When the ordered BeSn₀.₅Si₀.₅P₂ (100) surface (I-4) (10.5 Å thick film) is calculated with r²SCAN, the average nearest-neighbor distance ⟨dNN⟩ is 2.207 Å, the film thickness measured between the outermost atomic centers is 9.797 Å and the smallest interatomic separation is 2.105 Å.
When a (001)-oriented surface of PbPo (lead polonide) (Fm-3m) (9.9 Å thick film) is calculated with HSE06, the average nearest-neighbor distance ⟨dNN⟩ is 3.235 Å, the film thickness measured between the outermost atomic centers is 6.611 Å and the smallest interatomic separation is 3.164 Å.